InAuCu (Imma)
functional: PBEsol
density: 11.10 g/cm³
mean distance to the nearest neighbour: 2.650 Å
lattice constant a: 5.556 Å
lattice constant b: 6.766 Å
lattice constant c: 5.977 Å
mean distance from the Cu site to its 10 nearest neighbours: 2.676 Å

GaCoMg (I4mm)
functional: PBEsol
density: 5.982 g/cm³
mean distance to the nearest neighbour: 2.499 Å
lattice constant a: 3.018 Å
lattice constant c: 9.325 Å
mean distance from the Co site to its 4 nearest neighbours: 2.406 Å

CdNiOS (P4/nmm)
functional: PBEsol
density: 6.101 g/cm³
mean distance to the nearest neighbour: 2.207 Å
lattice constant a: 3.716 Å
lattice constant c: 8.641 Å
mean distance from the Ni site to its 4 nearest neighbours: 1.918 Å

Ni2CuSr2 (Immm)
functional: r²SCAN
density: 5.630 g/cm³
mean distance to the nearest neighbour: 2.691 Å
lattice constant a: 4.307 Å
lattice constant b: 5.307 Å
lattice constant c: 9.192 Å
mean distance from the Cu site to its 4 nearest neighbours: 2.465 Å